* Ta (tantalum) (P4_2/mnm, #136), He at an interstitial site (He_{i}), competing low-energy geometry, He–Ta coordination number 4, d(He–nearest ideal Ta site) = 1.88 Å: DFT-r2SCAN (remark: not checked against measurements) ZPE-uncorrected site energy measured from the r2SCAN-preferred helium site (4-fold coordinated by tantalum) 0.26 eV
* bare Ni(111) surface, ordered monolayer of the thiol C11H24OS (R-SH → RS* + ½ H2, R = 11-hydroxyundecyl), coverage 3.85 molecules nm⁻², 1 per surface cell: optB88-vdW on rev-vdW-DF2 geometries (remark: not checked against measurements) grafting energy per molecule from the vapour onto the ungrafted surface (favourable when negative) -2.96 eV
* bare Ru(0001), band of the skeletal bend at C bonded to Co, O and three Ru (one mode per cell) at the reacting site after the step CoCp(CO)2 → Co(C5H5)(CO)* + CO*, 1.0 nm² cell: r2SCAN+rVV10 (remark: the product may have lower forms) assigned motion's contribution to the vibrational band 35 %
* the reaction PF3* → PF2* + F* on Rh(100): r2SCAN+rVV10//rev-vdW-DF2 (remark: not checked against measurements) ΔE_rxn (species adsorbed separately) -0.06 eV